Rh₆PdCu (#12), (001) biaxial strain, ε = +0.75% by PBEsol => calculated electronic band gap 0.00 eV
ordered In₀.₂Ga₀.₈P₀.₄As₀.₆ (#44), (001) biaxial strain, ε = -4.5% by HSE06 => maximum distance from Ga to its first-shell neighbors 2.415 Å, εzz (z normal to the (001) plane) 3.764 %
HgMoIr₂ (#123) by r2SCAN => volumetric mass density 17.76 g cm⁻³, mean nearest-neighbour (NN) spacing 2.723 Å, length of lattice vector a 2.842 Å, lattice constant c 7.882 Å, mean distance between the mercury site and the 12 closest atoms 2.916 Å
W₃Se₃S₂Te (#8), shear strain of +2.25% between the [100] and [010] directions by MACE-MPA-0+D3(BJ) (machine-learned potential) => ΔE vs. the undeformed cell 2.470 meV/atom, shear stress component 1.753 GPa
CoPd₃ (#166) by MEAM (force field) => mean atomic volume 13.9 A^3/atom
UFe3B2 (P6/mmm), +3% biaxial strain in the (0001) plane by r2SCAN => lowest q = 0 optical phonon frequency ν_opt (minus sign if imaginary) 26.62 cm⁻¹
LiAlS₂ (#122) by r2SCAN => harmonic average of the effective mass of holes over crystal directions 0.761 m₀
rocksaline MgWN₂ by r2SCAN => elastic Debye temperature θD 708.8 K
CoPtNi₂Si₄ (#42), ordered, space group I4mm, 100% unlike pairs by r2SCAN => length of lattice vector a 5.178 Å, unit-cell edge length b 5.179 Å, lattice constant c 14.32 Å, volumetric mass density 8.366 g cm⁻³, mean nearest-neighbour (NN) spacing 2.301 Å
Cs2InH5 (P4/mmm), +1% uniaxial strain along [110] by MACE-MPA-0 (machine-learned potential) => ΔE vs. the undeformed cell 0.114 meV/atom, uniaxial stress (tension positive) 0.163 GPa
RhGe4 (P3121) by PBEsol => Voigt–Reuss–Hill shear modulus 49.01 GPa, isotropic Young's modulus in the Voigt–Reuss–Hill (VRH) scheme 128.3 GPa, single-crystal elastic constant C11 166.6 GPa, single-crystal elastic constant C12 83.88 GPa, single-crystal elastic constant C13 77.27 GPa, single-crystal elastic constant C33 202.0 GPa
ordered GaP₀.₇₅Sb₀.₂₅ (#121) by PBEsol => calculated minimum direct band gap 0.822 eV
TiPtSe₄ (#164), constrained to the TiPtS₄ lattice by rev-vdW-DF2 => DOS near EF (about ±0.4 eV) 0.344 states/eV per atom
Sc₈HfP₆ (#148), under 1.5 GPa by r2SCAN+D3(BJ)-ATM => DOS near EF (about ±0.4 eV) 0.435 states/eV per atom
Mg₃Zn₃S₄Se₂ (#156), uniaxial strain ε = +1% along [1-100] by r2SCAN50 => calculated electronic band gap 5.67 eV
BeAg2SnTe3S (P1) by PBEsol => E_form -0.21 eV atom⁻¹
Hf₂Ni₂Au (#127), (100) biaxial strain, ε = -2% by HSE06 => mean atomic volume 15.5 A^3/atom
ZnAl2O4 spinel (Fd-3m), -1% uniaxial strain along [110] by HSE06 => calculated minimum direct band gap 5.949 eV, harmonic average of the effective mass of holes over crystal directions 1.022 m₀, ΔE vs. the undeformed cell 0.977 meV/atom, uniaxial stress (tension positive) -3.079 GPa
FePt2Mn (Pmmm) by PBEsol+DMFT (remark: not the ground state) => long-time d-shell moment in the paramagnet (maximum over sites) 3.697 Bohr magnetons, max. instantaneous d moment 3.841 Bohr magnetons
Mn₃ZnC₂ (#194), moments aligned ferromagnetically by AM05 => DOS near EF (about ±0.4 eV) 0.619 states/eV per atom, spin polarisation near the Fermi level -9.27 %, maximum atom-resolved spin moment 1.944 Bohr magnetons
YSc2GaC (P4/mmm), on the lattice of YSc2AlC by HSE06 => bulk modulus K 92 GPa
Mn₂C (#58), uniaxial strain ε = +1.6% along [010] by PBEsol => mean atomic volume 9.4 A^3/atom
PuRh₂Si₂ (#139), (100) plane strained biaxially by +3%, remaining dimensions unchanged by PBEsol (remark: not the ground state) => mean nearest-neighbour (NN) spacing 2.542 Å, shortest Si–X distance (X in the first shell) 2.393 Å, maximum distance from Si to its first-shell neighbors 2.569 Å
Mg₃TeSe₂ (#71), (010) biaxial strain, ε = +2% by OFR2 => harmonic average of the effective mass of holes over crystal directions 0.554 m₀, ΔE vs. the undeformed cell 6.439 meV/atom, average in-plane normal stress (+ tensile, − compressive) 2.346 GPa
ordered Cs₀.₅Rb₀.₅LaO₂ (#187) by OFR2 => mean atomic volume 19.9 A^3/atom
NbRhCo₄ (#216), parallel spins by MS-PBEl => magnetization M 1.06 μB per atom
Zr₂WNb₂C₅ (#166) by r2SCAN => DOS near EF (about ±0.4 eV) 0.293 states/eV per atom
RbFeGaF₆ (#149), shear strain of +3.6% between the [0001] and [1-100] directions by r2SCAN (remark: doubtful: the cells may differ in a second way, such as a distortion that only some of them made, so their differences needn't come from the stated change) => ΔE vs. the undeformed cell 0.207 meV/atom
Cu₃PTe₄ (#121) by SOGGA => mean atomic volume 24.7 A^3/atom
ordered Mg₁.₅Zn₀.₅Au (#65), uniaxial strain ε = -3% along [010] by TM (remark: doubtful: the k-mesh, or the interpolation on it, may be too coarse) => DOS near EF (about ±0.2 eV) 0.265 states/eV per atom
C3H12GaN (R3m), at 2 GPa by HSE06+D3 => calculated electronic band gap 6.80 eV
HfSnSSe3, sheet, on the lattice of TiSnSSe3 by LDA => DOS near EF (about ±0.2 eV) 0.199 states/eV per atom